Task: estimate the r²SCAN ΔSCF on r²SCAN+rVV10 geometries result for a surface O atom (bonded to H and Si, and to Si of the adsorbate; 3.2 Å below the adsorbate-free surface's top heavy atom) beside intact adsorbed SiF2 on TMS-functionalized α-cristobalite SiO2(101) with 2.4 O-TMS and 2.4 OH per nm² (surface coverage 0.61 nm⁻²) (remark: its lab check passed, but had no case like this; one of several forms of this termination; at best metastable, as a reacted form is lower).
Answer: O 1s binding energy (referenced to the vacuum level of the adsorbate-free surface, calibrated to one measured line) 538.96 eV, O 1s relative binding energy (substrate line set to zero) 1.70 eV, initial-state component of the O 1s binding energy shift with respect to the substrate line 1.64 eV and final-state (screening) contribution to the O 1s binding energy shift from the substrate line 0.06 eV

Task: estimate the r²SCAN ΔSCF on r²SCAN+rVV10 geometries result for a surface O atom (bonded to 2 Hf, and to Ge of the adsorbate; 0.1 Å above the adsorbate-free surface's top heavy atom) beside reacted GeCl4 (split into Cl3Ge (on Hf and O) and Cl (on Hf)) on bare monoclinic-phase HfO2 (-111) substrate (surface coverage 0.76 nm⁻²) (remark: its lab check passed, but had no case like this; other products may be lower).
Answer: O 1s binding energy (referenced to the vacuum level of the adsorbate-free surface, calibrated to one measured line) 536.81 eV, O 1s relative binding energy (substrate line set to zero) 1.32 eV, initial-state component of the O 1s binding energy shift with respect to the substrate line 0.98 eV and final-state (screening) contribution to the O 1s binding energy shift from the substrate line 0.34 eV